- MgZr (P4/nmm): GGA-PBEsol density of states within about 0.2 eV of the Fermi energy 0.696 states/eV per atom, average band velocity magnitude at EF 3.593 10⁵ m/s
- Ba₈Mg (I4/mmm): r²SCAN density of states within about 0.2 eV of the Fermi energy 1.205 states/eV per atom
- CoNi₂Ga₆ (P3̄m1), (101̄0) surface, film thickness 10.4 Å: r²SCAN density of states within about 0.2 eV of the Fermi energy 0.521 states/eV per atom
- Co2PtPd (P4/nmm), (100) surface, 6.6 Å film: GAM density of states within about 0.2 eV of the Fermi energy 1.280 states/eV per atom, spin polarization around the Fermi energy -75.27 %, highest spin moment of any atom 2.139 Bohr magnetons
- VCrIrSi (F4̄3m): vdW-DF-C09 density of states within about 0.2 eV of the Fermi energy 0.418 states/eV per atom, average band velocity magnitude at EF 2.447 10⁵ m/s
- Ca₄Zn₃In (I4/mmm), (1 0 0) surface, film thickness 13.0 Å: HSE density of states within about 0.2 eV of the Fermi energy 0.535 states/eV per atom
- Sc₄RhGa₃ (P4/mmm), (1 1 0) surface, film thickness 11.6 Å: GGA-PBEsol (remark: doubtful) density of states within about 0.2 eV of the Fermi energy 0.675 states/eV per atom
- NaDySe₂ (R3̄m): PBEsol+SOC density of states within about 0.2 eV of the Fermi energy 1.433 states/eV per atom, highest spin moment of any atom 4.651 Bohr magnetons, largest orbital moment magnitude on any atom 2.599 Bohr magnetons
- Zr₂AuAg (I4/mmm), (1 0 0) surface, film thickness 4.2 Å: r²SCAN (remark: doubtful) density of states within about 0.2 eV of the Fermi energy 1.149 states/eV per atom
- HfZr₄Zn₅ (P4/mmm), (1 1 0) surface, film thickness 4.6 Å: optB88-vdW density of states within about 0.2 eV of the Fermi energy 0.960 states/eV per atom
- TaCo₂Ni, film with its surfaces parallel to the (0001) planes, ~12 Å thick, indexed on the ordered crystal's axes, outermost Co replaced by Cu: r²SCAN density of states within about 0.2 eV of the Fermi energy 0.657 states/eV per atom
- TaPt₂ (Cmcm), (0 0 1) surface, film thickness 9.5 Å: HSE density of states within about 0.2 eV of the Fermi energy 0.427 states/eV per atom
- SrMg₂Ag (Cmcm), (0 0 1) surface, film thickness 16.9 Å: GGA-PBEsol density of states within about 0.2 eV of the Fermi energy 0.547 states/eV per atom
- LaPtBN (P4/nmm), (1 0 0) surface, film thickness 5.7 Å: r²SCAN (remark: doubtful) density of states within about 0.2 eV of the Fermi energy 0.348 states/eV per atom
- Ti₃Te₂ (I4/mmm), 2D sheet, 2L: rVV10 density of states within about 0.2 eV of the Fermi energy 0.997 states/eV per atom
- RhPt2Bi4, (001) film, about 12 Å thick (on the ordered crystal's own axes): DFT-LDA density of states within about 0.2 eV of the Fermi energy 0.591 states/eV per atom